First-principles data

Ba (space group Im-3m), at 3 GPa by revPBE (remark: doubtful) => density of states within about 0.2 eV of the Fermi level 1.161 states/eV per atom
beta-elemental tin (space group I4$_{1}$/amd, #141), -0.8% biaxial strain in the (001) plane by PBEsol+SOC => density of states within about 0.2 eV of the Fermi level 0.453 states/eV per atom, mean Fermi velocity 12.84 10⁵ m/s